DFT results

InPSZn in R3m, rhombohedral by RPA@r2SCAN (remark: doubtful: it includes the strain energy of another functional's geometry) => formation energy -0.64 eV per atom